Relaxed structures from a DFT study of these cases:
- a Si dangling bond (backed by three N) with added S near the interface of SiO2 on Si3N4
- a Si dangling bond (backed by three N) near the interface of SiO2 on Si3N4

They can include metastable forms and reference structures, such as a clean host or a free molecule. Learned potentials proposed many of the starting structures, and made any amorphous part.

A periodic cell (H10N81O75SSi97, charge +2, net moment 1 μB), relaxed in HSE06:
264
Lattice="11.3 0 0 0 11.3 0 0.0291 0.0511 25.4063" pbc="T T T"
O 6.289 10.142 0.105
Si 6.88 8.628 0.154
N 1.79 6.462 0.332
Si 3.203 9.731 0.256
O 10.509 10.587 0.325
O 8.982 5.903 0.351
N 10.72 7.872 0.417
Si 9.609 2.236 0.684
O 4.998 5.916 0.733
N 4.189 8.358 0.696
N 1.684 9.253 0.874
O 11.053 2.935 0.963
Si 6.116 4.782 1.041
Si 1.131 2.023 1.064
N 3.771 11.128 1.084
N 8.276 3.072 1.302
Si 3.464 3.821 1.322
Si 5.501 10.876 1.268
Si 10.002 6.617 1.371
N 6.261 0.989 1.66
O 2.525 2.553 1.709
N 5.075 3.498 1.716
N 6.644 7.961 1.739
N 9.252 0.856 1.836
Si 1.503 6.124 1.944
Si 10.61 11.119 1.877
N 11.184 5.504 1.99
Si 7.767 1.575 2.092
N 0.658 0.884 2.233
Si 5.02 8.346 2.221
N 2.714 4.97 2.348
N 7.08 5.277 2.412
Si 1.288 9.171 2.554
Si 5.504 2.138 2.712
Si 7.999 3.886 2.79
N 5.153 9.964 2.775
Si 7.388 6.925 2.867
N 9.134 7.105 2.873
H 10.266 9.045 2.915
N 10.978 9.765 2.856
Si 3.736 10.98 2.859
H 3.793 6.506 3.034
N 1.445 7.526 3.07
N 7.051 2.538 3.423
Si 10.94 4.622 3.438
N 4.418 7.223 3.386
N 2.367 10.156 3.526
N 4.293 1.226 3.627
N 0.84 3.437 3.749
Si 0.655 1.712 3.819
N 9.441 3.885 3.751
Si 2.353 4.228 3.845
H 9.684 1.913 4.127
N 10.415 1.312 4.472
Si 9.615 6.723 4.506
N 6.768 7.407 4.517
N 11.11 5.986 4.635
N 2.382 5.65 4.748
Si 1.289 6.885 4.689
N 1.92 1.158 4.892
Si 5.161 7.065 4.885
N 3.428 3.511 4.999
Si 1.789 10.747 5.039
Si 3.505 1.837 5.069
N 8.372 5.601 5.136
H 7.423 2.455 5.19
Si 8.986 4.063 5.46
N 0.249 10.446 5.661
Si 10.24 0.348 5.812
N 9.231 7.83 5.814
Si 7.732 6.942 5.87
N 4.715 8.473 5.9
S 5.593 9.857 5.932
N 8.058 2.715 5.96
Si 3.283 4.972 5.959
N 4.84 5.731 6.014
N 1.726 7.66 6.204
N 2.814 10.187 6.346
H 10.787 5.055 6.373
N 8.918 10.668 6.359
N 4.189 1.469 6.662
N 10.113 4.361 6.671
Si 3.13 8.54 6.673
Si 9.453 9.093 6.902
Si 4.031 11.129 7.066
N 10.743 0.869 7.339
N 2.319 5.163 7.395
Si 5.77 5.271 7.413
N 6.971 6.61 7.394
Si 0.421 10.7 7.368
Si 7.469 2.468 7.54
N 6.037 3.533 7.608
Si 1.859 6.772 7.746
N 6.811 0.793 7.89
N 10.885 9.303 7.942
Si 8.098 10.894 7.877
N 7.994 9.1 7.987
Si 4.661 2.536 8.082
N 1.641 0.288 8.21
N 3.29 7.697 8.183
N 0.558 3.202 8.256
Si 10.225 3.843 8.252
Si 6.917 7.946 8.428
Si 0.5 1.545 8.455
N 8.904 2.743 8.532
Si 1.947 4.062 8.648
N 4.199 10.819 8.738
N 3.258 3.076 8.873
N 4.951 5.564 8.852
N 0.668 6.968 8.97
Si 5.675 0.354 9.224
Si 0.31 8.625 9.325
N 8.923 11.243 9.302
Si 4.34 7.038 9.424
Si 2.574 11.008 9.514
N 10.206 4.932 9.583
H 5.246 4.954 9.604
N 5.75 8.102 9.614
Si 9.402 1.556 9.686
N 5.097 1.847 9.675
N 1.744 9.549 9.895
N 11.092 1.364 10.027
N 1.712 4.822 10.176
H 9.433 4.792 10.219
Si 0.265 5.757 10.224
N 6.49 10.666 10.31
Si 3.578 2.314 10.432
N 2.423 1.024 10.718
Si 8.05 11.257 10.768
N 10.931 8.704 10.891
N 3.847 6.541 10.994
H 8.816 7.088 11.038
Si 5.892 9.206 10.978
N 8.423 1.659 11.065
Si 2.942 5.042 11.35
Si 0.638 0.908 11.434
Si 1.188 9.237 11.499
N 3.702 3.506 11.698
N 11.18 6.275 11.845
Si 9.992 7.572 11.785
N 4.471 9.207 11.944
O 7.095 8.796 11.987
Si 3.768 7.655 12.328
N 0.954 10.707 12.29
N 8.717 10.824 12.297
N 2.047 8.031 12.409
Si 9.085 1.235 12.577
N 10.79 1.637 12.642
O 2.259 5.446 12.771
O 5.61 4.765 12.92
Si 1.165 6.631 12.95
Si 7.474 9.984 13.083
N 6.103 11.085 13.06
Si 4.543 3.563 13.275
N 9.615 8.201 13.325
Si 4.62 10.272 13.369
O 3.265 11.14 13.546
O 5.413 2.259 13.596
H 10.22 8.978 13.569
O 8.036 1.678 13.749
N 4.67 7.07 13.736
Si 1.704 10.765 13.83
Si 6.03 5.98 13.91
O 7.466 6.783 13.872
Si 6.504 1.171 14.008
Si 0.135 1.919 14.184
O 1.225 3.094 14.205
O 0.837 6.893 14.515
Si 8.424 7.948 14.54
O 0.917 0.579 14.644
O 3.612 3.76 14.623
O 1.508 9.427 14.673
N 7.592 9.459 14.705
N 4.866 9.549 14.917
O 10.273 2.216 15.234
Si 4.528 7.918 15.246
O 6.227 5.166 15.301
Si 2.267 3.298 15.45
O 6.373 0.533 15.503
Si 1.534 8.027 15.469
Si 6.291 10.193 15.681
O 3.056 7.627 15.808
O 9.141 7.733 15.957
O 2.437 1.874 16.254
O 5.647 7.388 16.31
O 1.538 4.363 16.476
Si 6.342 5.957 16.707
Si 10.252 1.993 16.833
O 10.509 5.771 16.845
O 0.832 8.239 16.888
O 8.761 1.537 17.165
Si 9.309 6.77 17.245
O 0.097 0.955 17.264
O 7.826 6.094 17.332
O 6.147 9.947 17.274
Si 1.701 0.892 17.385
Si 0.223 4.657 17.431
O 1.979 10.571 17.483
O 10.604 3.353 17.589
O 5.462 5.106 17.712
Si 1.227 9.254 18.108
O 4.675 2.776 18.369
Si 7.968 1.782 18.542
O 7.269 3.241 18.555
Si 5.829 10.765 18.647
O 6.835 0.691 18.709
O 2.263 1.566 18.744
Si 5.795 3.892 18.712
O 9.663 7.507 18.652
O 11.097 9.699 18.726
O 4.375 0.151 18.778
O 0.614 5.104 18.916
Si 3.828 1.633 19.143
O 2.096 8.396 19.196
Si 9.975 8.848 19.526
O 9.039 1.51 19.709
O 8.561 9.588 19.742
O 6.033 9.832 19.956
O 5.736 4.606 20.149
O 3.835 6.548 20.195
Si 0.75 4.968 20.516
Si 2.512 7.46 20.473
O 3.93 2.099 20.682
O 1.843 3.8 20.748
Si 7.388 9.838 20.844
O 1.325 6.436 20.945
O 10.59 8.745 21.036
Si 4.84 5.593 21.054
Si 8.966 0.991 21.236
O 10.664 4.538 21.301
Si 3.144 3.231 21.517
O 7.678 11.312 21.499
O 10.246 0.071 21.587
O 2.899 8.447 21.712
O 5.809 6.516 21.937
O 8.959 2.4 22.039
O 4.008 4.53 21.959
O 7.319 8.685 21.981
Si 10.843 9.966 22.096
O 1.122 10.26 22.315
Si 10.05 3.533 22.452
O 2.676 2.453 22.832
Si 6.84 7.374 22.812
Si 2.187 9.217 22.924
O 11.282 2.649 22.995
O 8.101 6.446 23.247
O 10.165 9.477 23.479
Si 1.401 2.916 23.669
O 9.352 4.299 23.71
O 1.431 4.595 23.75
O 1.291 8.159 23.782
O 3.658 6.511 23.961
O 3.192 9.876 24.029
N 6.125 7.771 24.324
Si 8.336 5.338 24.409
Si 2.524 5.485 24.556
H 9.519 1.8 24.722
O 1.493 1.884 24.923
O 6.929 4.732 25.002
Si 4.715 7.141 25.04
Si 9.972 9.28 25.053
O 3.333 4.228 25.19
O 8.449 8.909 25.297
Si 1.077 7.985 25.361

A periodic cell (H10N81O75SSi97, charge +1), relaxed in HSE06:
264
Lattice="11.3 0 0 0 11.3 0 0.0291 0.0511 25.4063" pbc="T T T"
Si 6.877 8.61 0.132
O 6.286 10.124 0.088
O 8.985 5.89 0.344
N 1.785 6.439 0.334
Si 3.206 9.713 0.261
O 10.507 10.565 0.328
N 10.715 7.853 0.416
Si 9.605 2.204 0.688
O 5.001 5.878 0.693
N 4.189 8.332 0.668
O 11.053 2.902 0.947
N 1.687 9.233 0.881
Si 6.118 4.75 1.028
Si 1.13 1.99 1.061
N 3.774 11.104 1.09
N 8.277 3.044 1.306
Si 3.459 3.787 1.32
Si 5.504 10.839 1.272
Si 9.996 6.6 1.382
N 6.266 0.954 1.664
O 2.525 2.515 1.702
N 5.074 3.464 1.702
N 6.648 7.93 1.699
N 9.25 0.827 1.836
Si 10.61 11.094 1.887
N 11.178 5.481 1.991
Si 1.499 6.099 1.95
Si 7.766 1.548 2.103
N 0.658 0.857 2.231
Si 5.021 8.301 2.201
N 2.704 4.931 2.342
N 7.08 5.251 2.391
Si 1.294 9.15 2.566
Si 5.502 2.105 2.713
Si 7.992 3.864 2.792
N 5.16 9.915 2.763
H 3.861 6.376 2.903
Si 7.373 6.905 2.853
N 9.122 7.086 2.873
H 10.268 9.022 2.932
N 10.979 9.741 2.86
Si 3.751 10.938 2.872
N 1.437 7.502 3.067
N 4.425 7.122 3.294
N 7.045 2.516 3.423
Si 10.923 4.613 3.45
N 2.37 10.133 3.535
N 4.304 1.192 3.632
N 0.822 3.418 3.74
Si 0.66 1.692 3.821
N 9.423 3.878 3.762
Si 2.339 4.198 3.849
H 9.701 1.932 4.155
N 10.419 1.296 4.464
Si 9.593 6.729 4.526
N 6.738 7.377 4.464
N 11.087 5.98 4.634
N 2.359 5.621 4.743
Si 1.273 6.865 4.69
Si 5.118 7.027 4.829
N 1.932 1.145 4.885
N 3.404 3.475 5.002
Si 3.522 1.803 5.083
Si 1.812 10.74 5.054
H 7.417 2.442 5.214
N 8.356 5.607 5.157
Si 8.967 4.071 5.473
N 0.273 10.452 5.674
Si 10.254 0.344 5.816
Si 7.681 6.964 5.846
N 9.193 7.854 5.81
N 4.585 8.383 5.752
N 8.054 2.716 5.973
Si 3.275 4.948 5.953
N 4.833 5.66 5.959
N 1.681 7.659 6.189
N 2.861 10.195 6.344
H 10.783 5.053 6.367
S 5.658 9.488 6.417
N 8.935 10.685 6.371
Si 3.121 8.509 6.612
N 4.223 1.429 6.675
N 10.114 4.355 6.667
Si 9.42 9.094 6.942
Si 4.05 11.094 7.136
N 10.756 0.886 7.338
N 6.863 6.735 7.333
N 2.307 5.17 7.388
Si 5.751 5.33 7.391
Si 0.421 10.707 7.382
Si 7.464 2.49 7.56
N 6.044 3.567 7.622
Si 1.845 6.784 7.738
N 6.824 0.816 7.932
Si 8.134 10.921 7.9
N 10.893 9.311 7.95
Si 4.683 2.551 8.089
Si 6.638 8.258 8.137
N 8.045 9.15 8.068
N 1.636 0.292 8.234
N 3.263 7.715 8.161
N 0.563 3.214 8.258
Si 10.232 3.853 8.252
Si 0.501 1.557 8.462
N 8.903 2.77 8.546
Si 1.954 4.071 8.643
N 4.914 5.592 8.832
N 4.184 10.88 8.82
N 3.257 3.071 8.862
N 0.673 6.983 8.985
Si 5.686 0.395 9.267
Si 0.312 8.638 9.333
N 8.954 11.294 9.324
Si 4.33 7.082 9.404
Si 2.567 11.032 9.547
N 10.229 4.923 9.591
H 5.255 5.002 9.579
N 5.691 8.174 9.567
Si 9.403 1.606 9.716
N 5.117 1.895 9.705
N 1.744 9.567 9.918
N 11.097 1.409 10.045
H 9.375 4.95 10.128
N 1.721 4.828 10.176
Si 0.276 5.765 10.225
N 6.503 10.694 10.336
Si 3.579 2.337 10.434
N 2.415 1.054 10.747
Si 8.066 11.275 10.773
N 10.93 8.715 10.903
Si 5.892 9.206 10.942
N 3.843 6.569 10.987
N 8.42 1.685 11.094
H 8.818 7.079 11.057
Si 2.952 5.068 11.342
Si 0.642 0.936 11.443
Si 1.181 9.254 11.511
N 3.704 3.529 11.703
N 11.192 6.285 11.849
Si 9.994 7.575 11.785
N 4.479 9.225 11.949
O 7.083 8.807 11.986
Si 3.771 7.677 12.32
N 0.946 10.726 12.304
N 8.719 10.838 12.311
N 2.05 8.055 12.429
Si 9.082 1.247 12.596
N 10.787 1.651 12.66
O 2.271 5.465 12.771
O 5.618 4.777 12.919
Si 1.173 6.645 12.949
Si 7.464 9.995 13.072
N 6.099 11.102 13.078
Si 4.546 3.578 13.271
N 9.626 8.208 13.331
Si 4.62 10.279 13.367
O 5.416 2.278 13.613
H 10.215 9.001 13.557
O 3.262 11.143 13.564
N 4.675 7.081 13.736
O 8.04 1.685 13.779
Si 1.698 10.774 13.836
Si 6.034 5.995 13.902
O 7.472 6.793 13.876
Si 6.503 1.183 14.022
Si 0.139 1.931 14.192
O 1.233 3.104 14.21
O 0.84 6.894 14.52
Si 8.429 7.963 14.534
O 3.618 3.775 14.629
O 0.92 0.593 14.661
O 1.488 9.443 14.691
N 7.593 9.469 14.701
N 4.867 9.558 14.922
Si 4.53 7.926 15.242
O 10.287 2.24 15.251
O 6.232 5.177 15.295
O 6.371 0.545 15.52
Si 2.275 3.307 15.45
Si 1.533 8.034 15.466
Si 6.294 10.201 15.674
O 3.057 7.641 15.806
O 9.137 7.74 15.959
O 2.445 1.883 16.262
O 5.638 7.392 16.32
O 1.539 4.364 16.484
Si 6.339 5.962 16.701
Si 10.261 1.998 16.844
O 10.5 5.763 16.845
O 0.838 8.23 16.895
O 8.771 1.532 17.17
Si 9.305 6.771 17.239
O 0.104 0.956 17.274
O 7.821 6.098 17.336
O 6.162 9.945 17.271
Si 1.708 0.891 17.381
Si 0.223 4.66 17.434
O 1.983 10.568 17.484
O 10.61 3.352 17.614
O 5.465 5.096 17.702
Si 1.233 9.25 18.108
O 4.682 2.763 18.361
Si 7.974 1.775 18.544
O 7.276 3.235 18.552
O 9.666 7.503 18.649
Si 5.838 10.757 18.642
O 6.839 0.688 18.715
O 2.271 1.556 18.745
Si 5.799 3.884 18.7
O 11.104 9.697 18.726
O 4.383 0.141 18.776
O 0.615 5.116 18.917
Si 3.836 1.623 19.139
O 2.099 8.394 19.204
Si 9.98 8.843 19.521
O 9.043 1.502 19.712
O 8.568 9.589 19.733
O 6.04 9.824 19.953
O 5.735 4.595 20.137
O 3.833 6.538 20.19
Si 0.754 4.962 20.516
Si 2.514 7.453 20.478
O 3.938 2.092 20.677
O 1.851 3.795 20.736
Si 7.396 9.826 20.84
Si 4.842 5.582 21.045
O 1.328 6.429 20.951
O 10.589 8.733 21.032
Si 8.972 0.978 21.237
O 10.671 4.523 21.298
Si 3.147 3.222 21.512
O 7.684 11.299 21.499
O 10.252 0.058 21.583
O 2.905 8.433 21.72
O 5.819 6.504 21.913
O 8.963 2.388 22.038
O 4.014 4.518 21.951
O 7.335 8.663 21.965
Si 10.849 9.952 22.096
O 1.129 10.242 22.303
Si 10.059 3.518 22.453
O 2.677 2.44 22.824
Si 6.848 7.355 22.801
Si 2.188 9.203 22.933
O 11.291 2.628 22.983
O 8.103 6.42 23.236
O 10.179 9.466 23.477
Si 1.405 2.898 23.671
O 9.366 4.287 23.706
O 1.427 4.577 23.743
O 1.293 8.147 23.79
O 3.648 6.484 23.947
O 3.186 9.874 24.029
N 6.12 7.755 24.297
Si 8.342 5.319 24.409
Si 2.518 5.464 24.561
H 9.506 1.774 24.724
O 1.496 1.858 24.915
O 6.939 4.698 24.988
Si 4.714 7.118 25.019
Si 9.973 9.26 25.053
O 3.318 4.199 25.187
O 8.444 8.891 25.252
Si 1.076 7.967 25.371

A periodic cell (H10N81O75SSi97, net moment 1 μB), relaxed in HSE06:
264
Lattice="11.3 0 0 0 11.3 0 0.0291 0.0511 25.4063" pbc="T T T"
O 6.291 10.13 0.087
Si 6.878 8.614 0.156
O 8.999 5.892 0.342
N 1.788 6.449 0.345
Si 3.209 9.719 0.274
O 10.505 10.572 0.324
N 10.716 7.856 0.417
Si 9.611 2.219 0.693
O 5 5.891 0.709
N 4.192 8.34 0.688
O 11.061 2.915 0.945
N 1.688 9.241 0.885
Si 6.124 4.768 1.044
Si 1.135 2 1.068
N 3.772 11.119 1.085
N 8.284 3.063 1.302
Si 3.464 3.804 1.325
Si 5.503 10.859 1.262
Si 10 6.604 1.393
N 6.265 0.979 1.642
O 2.533 2.526 1.691
N 5.079 3.482 1.699
N 6.653 7.937 1.721
N 9.248 0.838 1.825
Si 10.611 11.104 1.886
N 11.185 5.485 1.996
Si 1.504 6.109 1.966
Si 7.766 1.565 2.093
N 0.66 0.863 2.229
Si 5.03 8.323 2.226
N 2.708 4.941 2.346
N 7.089 5.266 2.4
Si 1.304 9.16 2.578
Si 5.502 2.121 2.707
N 5.175 9.944 2.743
Si 8.002 3.877 2.799
N 10.984 9.748 2.849
Si 7.378 6.918 2.895
N 9.132 7.101 2.871
Si 3.764 10.958 2.882
H 3.853 6.453 3.02
H 10.274 9.031 2.95
N 1.442 7.512 3.078
N 7.047 2.527 3.411
N 4.444 7.197 3.369
Si 10.938 4.61 3.459
N 2.388 10.139 3.538
N 4.297 1.222 3.616
N 0.836 3.411 3.74
Si 0.659 1.683 3.835
N 9.438 3.867 3.76
Si 2.351 4.203 3.856
H 9.708 1.949 4.172
N 10.41 1.285 4.46
Si 9.606 6.721 4.521
N 6.769 7.419 4.51
N 11.104 5.975 4.633
N 2.369 5.625 4.741
Si 1.29 6.871 4.713
N 1.936 1.137 4.886
Si 5.145 7.138 4.921
N 3.428 3.495 4.997
Si 3.52 1.82 5.087
N 8.354 5.609 5.102
Si 1.814 10.723 5.07
H 7.41 2.45 5.196
Si 8.957 4.079 5.471
N 0.252 10.441 5.64
Si 10.229 0.317 5.81
N 9.241 7.812 5.82
Si 7.711 6.949 5.893
N 4.706 8.466 5.917
S 5.573 9.975 5.925
N 8.042 2.719 5.959
Si 3.294 4.973 5.957
N 4.833 5.726 5.999
N 1.731 7.643 6.208
H 10.741 5.09 6.402
N 2.771 10.171 6.416
N 8.913 10.649 6.35
N 4.176 1.457 6.672
N 10.079 4.379 6.685
Si 3.177 8.515 6.67
Si 9.427 9.073 6.929
Si 4.102 11.076 7.033
N 10.746 0.862 7.318
Si 0.449 10.69 7.349
N 2.305 5.152 7.388
Si 5.781 5.286 7.401
N 6.992 6.553 7.386
Si 7.441 2.455 7.541
N 6.017 3.521 7.603
Si 1.864 6.772 7.753
Si 8.025 10.816 7.846
N 6.791 0.793 7.901
N 10.905 9.303 7.933
N 7.987 9.049 7.962
Si 4.65 2.522 8.074
N 1.617 0.301 8.231
N 3.271 7.686 8.203
N 0.536 3.201 8.266
Si 10.205 3.837 8.261
Si 0.474 1.538 8.448
N 8.886 2.737 8.521
Si 1.936 4.054 8.637
Si 7.235 7.703 8.713
N 4.179 10.833 8.746
N 4.943 5.555 8.843
N 3.242 3.066 8.872
N 0.664 6.967 8.984
Si 5.654 0.346 9.226
Si 0.312 8.627 9.317
N 8.884 11.23 9.269
Si 4.382 7.059 9.399
Si 2.577 11.012 9.497
H 5.252 4.949 9.59
N 10.216 4.899 9.605
N 5.762 8.091 9.617
Si 9.373 1.535 9.653
N 5.086 1.846 9.685
N 1.742 9.556 9.903
N 11.061 1.352 10.022
H 9.326 5.061 10.054
N 1.704 4.808 10.176
Si 0.265 5.75 10.22
N 6.465 10.671 10.335
Si 3.567 2.31 10.422
N 2.406 1.027 10.731
Si 8.034 11.242 10.739
N 10.931 8.7 10.894
Si 5.886 9.172 10.938
N 8.407 1.646 11.048
N 3.842 6.543 10.983
H 8.813 7.07 11.089
Si 2.946 5.053 11.328
Si 0.636 0.904 11.407
Si 1.185 9.238 11.492
N 3.7 3.51 11.696
Si 10.003 7.568 11.793
N 11.193 6.273 11.852
O 7.076 8.794 12.002
N 4.473 9.205 11.95
Si 3.769 7.655 12.306
N 0.938 10.705 12.294
N 8.709 10.818 12.283
N 2.051 8.044 12.427
Si 9.074 1.227 12.547
N 10.78 1.631 12.634
O 2.273 5.449 12.768
O 5.621 4.766 12.921
Si 1.177 6.631 12.941
Si 7.459 9.993 13.062
N 6.091 11.095 13.078
Si 4.539 3.569 13.253
N 9.644 8.202 13.344
Si 4.614 10.266 13.354
O 5.412 2.274 13.615
H 10.226 9.001 13.567
O 3.257 11.129 13.563
O 8.038 1.676 13.74
N 4.676 7.069 13.738
Si 1.69 10.762 13.819
Si 6.035 5.988 13.9
O 7.475 6.788 13.89
Si 6.504 1.179 14.003
Si 0.126 1.913 14.163
O 1.215 3.093 14.199
O 0.852 6.879 14.519
Si 8.433 7.967 14.531
O 0.916 0.584 14.647
O 3.609 3.765 14.617
O 1.481 9.439 14.693
N 7.599 9.474 14.697
N 4.869 9.554 14.919
O 10.278 2.22 15.233
Si 4.534 7.923 15.236
O 6.232 5.172 15.298
Si 2.264 3.299 15.429
O 6.381 0.549 15.51
Si 1.538 8.026 15.457
Si 6.297 10.205 15.659
O 3.062 7.644 15.809
O 9.128 7.751 15.969
O 2.44 1.88 16.251
O 5.638 7.391 16.324
O 1.533 4.358 16.47
Si 6.34 5.962 16.698
Si 10.258 1.993 16.825
O 10.499 5.769 16.84
O 0.843 8.223 16.891
O 8.77 1.531 17.167
Si 9.303 6.774 17.238
O 0.102 0.957 17.271
O 7.823 6.095 17.339
O 6.165 9.954 17.262
Si 1.706 0.891 17.369
Si 0.219 4.657 17.418
O 1.981 10.568 17.481
O 10.6 3.352 17.59
O 5.47 5.099 17.707
Si 1.234 9.246 18.1
O 4.688 2.768 18.369
Si 7.979 1.776 18.542
O 7.282 3.237 18.56
Si 5.842 10.761 18.633
O 6.841 0.693 18.718
O 2.273 1.557 18.735
Si 5.806 3.889 18.705
O 9.667 7.498 18.654
O 11.105 9.69 18.723
O 4.386 0.144 18.774
O 0.613 5.103 18.905
Si 3.835 1.625 19.136
O 2.103 8.397 19.201
Si 9.983 8.839 19.524
O 9.051 1.498 19.708
O 8.571 9.585 19.737
O 6.044 9.827 19.945
O 5.742 4.604 20.142
O 3.836 6.543 20.193
Si 0.752 4.961 20.505
Si 2.514 7.456 20.476
O 3.93 2.091 20.677
O 1.851 3.797 20.729
Si 7.396 9.826 20.84
O 1.325 6.429 20.935
O 10.595 8.734 21.033
Si 4.845 5.589 21.05
Si 8.979 0.978 21.235
O 10.668 4.526 21.287
Si 3.143 3.225 21.512
O 7.687 11.302 21.495
O 10.255 0.055 21.582
O 2.898 8.432 21.722
O 4.015 4.52 21.946
O 5.817 6.511 21.923
O 8.97 2.389 22.032
O 7.325 8.67 21.969
Si 10.851 9.949 22.104
O 1.131 10.241 22.31
Si 10.058 3.525 22.452
O 2.674 2.45 22.825
Si 6.843 7.364 22.818
Si 2.189 9.2 22.944
O 11.295 2.644 22.98
O 8.104 6.433 23.24
O 10.175 9.465 23.479
Si 1.406 2.913 23.68
O 9.356 4.298 23.693
O 1.431 4.592 23.745
O 1.29 8.147 23.795
O 3.651 6.496 23.957
O 3.192 9.868 24.035
N 6.12 7.762 24.313
Si 8.342 5.33 24.416
Si 2.519 5.478 24.574
H 9.515 1.796 24.724
O 1.493 1.867 24.916
O 6.937 4.719 24.993
Si 4.712 7.129 25.04
Si 9.972 9.262 25.061
O 3.321 4.209 25.188
O 8.443 8.891 25.253
Si 1.077 7.975 25.383
